PBEsol run on WTiO4 [Cmmm, no. 65] finished: electronic density of states near the Fermi level (within about 0.2 eV) = 0.585 states/eV per atom
revPBE run on NbCrMo [P3m1] finished: electronic density of states near the Fermi level (within about 0.2 eV) = 0.620 states/eV per atom, ⟨vF⟩ = 6.053 10⁵ m/s
LDA (VWN) run on gamma-titanium monohydride [P42/mmc, no. 131] finished: electronic density of states near the Fermi level (within about 0.2 eV) = 0.590 states/eV per atom
rSCAN run on Al4NSb3 [Cmmm] (remark: doubtful) finished: electronic density of states near the Fermi level (within about 0.2 eV) = 0.356 states/eV per atom
LDA run on NiCu3Al3 [Cm], -1.5% uniaxial strain along [010] finished: electronic density of states near the Fermi level (within about 0.2 eV) = 0.243 states/eV per atom
PW91 run on CoNi3Ge2Si2 [Pm] finished: electronic density of states near the Fermi level (within about 0.2 eV) = 0.298 states/eV per atom
PBE run on RbVO2 [P4/mmm], on the lattice of KVO2 finished: electronic density of states near the Fermi level (within about 0.2 eV) = 0.752 states/eV per atom, ⟨vF⟩ = 2.074 10⁵ m/s, spin polarization around the Fermi energy = 99.88 %, maximum site-projected spin moment = 2.476 μB
r2SCAN+D3(BJ) run on TiSnSe4 [P2/m, no. 10], -3% (100) biaxial strain, out-of-plane dimension fixed finished: electronic density of states near the Fermi level (within about 0.2 eV) = 0.213 states/eV per atom, ΔE vs. the undeformed cell = 19.78 meV/atom, mean in-plane stress (negative in compression) = -4.536 GPa
PBE run on Ti3Co2NiSi3 [Amm2, no. 38] finished: electronic density of states near the Fermi level (within about 0.2 eV) = 0.781 states/eV per atom
vdW-DF-C09 run on CoNiI4 [C2/m, no. 12], +1% biaxial strain parallel to (100) finished: electronic density of states near the Fermi level (within about 0.2 eV) = 0.835 states/eV per atom, spin polarization around the Fermi energy = 33.64 %, maximum site-projected spin moment = 1.145 μB
PBE run on Hg2AsF [P-6m2], +0.75% biaxial strain in the (0001) plane finished: electronic density of states near the Fermi level (within about 0.2 eV) = 0.286 states/eV per atom, ⟨vF⟩ = 5.794 10⁵ m/s, mean in-plane stress (negative in compression) = 0.693 GPa
revPBE run on Zr2Si (dizirconium silicide) [I4/mcm, no. 140] finished: electronic density of states near the Fermi level (within about 0.2 eV) = 0.532 states/eV per atom
LDA run on TiC (titanium carbide) [Fm-3m, no. 225], using the HfC cell parameters finished: electronic density of states near the Fermi level (within about 0.2 eV) = 0.183 states/eV per atom, ⟨vF⟩ = 5.132 10⁵ m/s
r2SCAN run on TiMoN2 [P-3m1] (remark: doubtful) finished: electronic density of states near the Fermi level (within about 0.2 eV) = 0.297 states/eV per atom
rSCAN run on Hf3Ir [P63/mmc], at 5 GPa finished: electronic density of states near the Fermi level (within about 0.2 eV) = 0.997 states/eV per atom
PW91 run on CdNi3O4 [Pm-3m] finished: electronic density of states near the Fermi level (within about 0.2 eV) = 0.380 states/eV per atom, spin polarization around the Fermi energy = -26.28 %, maximum site-projected spin moment = 1.559 μB
SCAN run on In2PBi [P3m1, no. 156] finished: electronic density of states near the Fermi level (within about 0.2 eV) = 0.123 states/eV per atom
LDA run on α-tin monoxide, -3% biaxial strain parallel to (001) finished: electronic density of states near the Fermi level (within about 0.2 eV) = 0.071 states/eV per atom, ΔE vs. the undeformed cell = 17.19 meV/atom, mean in-plane stress (negative in compression) = -5.934 GPa
LDA (VWN) run on WSn2S6 [P-3m1, no. 164] finished: electronic density of states near the Fermi level (within about 0.2 eV) = 0.181 states/eV per atom
LDA run on GaSbTe3, two-dimensional crystal finished: electronic density of states near the Fermi level (within about 0.2 eV) = 0.399 states/eV per atom
PBEsol run on delta-TaN [Fm-3m] finished: electronic density of states near the Fermi level (within about 0.2 eV) = 0.407 states/eV per atom
PBEsol run on PbCdS2 [P4/mmm, no. 123] finished: electronic density of states near the Fermi level (within about 0.2 eV) = 0.142 states/eV per atom
PBEsol run on Co3Cu2 [C2/m, no. 12], +1.6% (100) biaxial strain, out-of-plane dimension fixed finished: electronic density of states near the Fermi level (within about 0.2 eV) = 1.034 states/eV per atom, spin polarization around the Fermi energy = -68.55 %, maximum site-projected spin moment = 1.652 μB, mean in-plane stress (negative in compression) = 6.498 GPa
r2SCAN run on WC-type niobium nitride [P-6m2, no. 187], external pressure of 2.5 GPa finished: electronic density of states near the Fermi level (within about 0.2 eV) = 0.085 states/eV per atom